Calculated properties

InGa7P6As2 (Cm, monoclinic), neutral phosphorus-on-arsenic antisite defect (PAs) (site 2 of 2), 32-atom simulation cell; BLYP; calculated maximum bandgap in the neighbourhood of the Fermi energy 1.021 eV; calculated E_LUMO − E_HOMO 1.021 eV
delafossite CuAlO2 (R-3m); LDA; calculated maximum bandgap in the neighbourhood of the Fermi energy 1.986 eV; calculated E_LUMO − E_HOMO 1.986 eV
Sn2Ge2SSe7 (P1, triclinic), substitutional aluminum impurity at the germanium site (AlGe) (next to 6 Se), 1 of 4 replaced; HSE06+D3(BJ); calculated maximum bandgap in the neighbourhood of the Fermi energy 0.490 eV; calculated E_LUMO − E_HOMO 0.000 eV
CuBC4N4 (P-43m, cubic), substitutional arsenic impurity at the boron site (AsB), 1 of 4 replaced; HSE06; calculated maximum bandgap in the neighbourhood of the Fermi energy 3.880 eV; calculated E_LUMO − E_HOMO 3.880 eV